{"formula": "AcBa₃", "sg": "P6₃/mmc", "case": "neutral actinium vacancy, 24-atom simulation cell, Ba-rich chemical potentials", "xc": "r2SCAN", "formation enthalpy [eV]": 0.90}
{"formula": "hcp Ag", "sg": "P63/mmc", "case": "neutral O interstitial, 36-atom cell, from the pure elements", "xc": "PBEsol", "formation enthalpy [eV]": 0.30}
{"formula": "Se (elemental selenium)", "sg": "P3₁21", "case": "neutral native selenium interstitial, -0.8% biaxial (0001) strain, 27-atom supercell, elemental reference states", "xc": "SevenNet-l3i5+D3(BJ) (machine-learned potential)", "formation enthalpy [eV]": 1.22}
{"formula": "SiGe", "sg": "P1", "case": "neutral germanium vacancy (site 3 of 4), 32-atom simulation cell, Ge-rich chemical potentials", "xc": "PBEsol", "formation enthalpy [eV]": 2.86}
{"formula": "Th3P4-type trihafnium tetranitride", "case": "neutral native nitrogen interstitial, 28-atom simulation cell, N-rich chemical potentials", "xc": "PBEsol", "formation enthalpy [eV]": 4.16}
{"formula": "Ta₃Ti₃C₄Si₂", "sg": "P3m1", "case": "neutral native silicon interstitial, 48-atom simulation cell, with respect to the elemental phases", "xc": "PBE", "remark": "doubtful", "formation enthalpy [eV]": 1.74}
{"formula": "Mo₂SBr₂", "sg": "Cmcm", "case": "neutral bromine antisite on the sulfur site (6-fold site), 30-atom simulation cell, with respect to the elemental phases", "xc": "PET-OMat-S (machine-learned potential)", "remark": "doubtful: it includes the strain energy of another functional's geometry", "formation enthalpy [eV]": 2.17}
{"formula": "cuprite red copper oxide", "case": "neutral copper vacancy, 24-atom simulation cell, O-rich chemical potentials", "xc": "PBEsol", "formation enthalpy [eV]": -0.10}